DFT results

At the PBE+D3 level, ordered In0.8Ga0.2P0.6As0.4 in R3m (remark: doubtful: it includes the strain energy of another functional's geometry) shows an enthalpy of formation of -0.23 eV per atom.